Formula & Space group & Case & Method & Remark & Result \\
\hline
AlCuTe$_{2}$ & R$\bar{3}$m, No. 166 & - & PBE & - & N(E) within ~0.2 eV of E$_{F}$ 0.467 states/eV per atom; average electron speed at the Fermi level 5.644 10⁵ m/s \\
LaSi$_{2}$TaO$_{8}$ & I$\bar{4}$m2, No. 119 & (100) face, t$_{film}$ = 10.3 Å & PBEsol & - & CBM depth below vacuum 3.97 eV \\
SiS$_{2}$ & Pa$\bar{3}$, No. 205 & - & revPBE & doubtful: the cells may differ in a second way, such as a distortion that only some of them made, so their differences needn't come from the stated change & calculated energy gap 0.00 eV \\
α-cristobalite GeO2 & P41212 & (001) surface, 12.6 Å film & rSCAN & doubtful: it includes the strain energy of another functional's geometry & surface energy 1.71 J m⁻² \\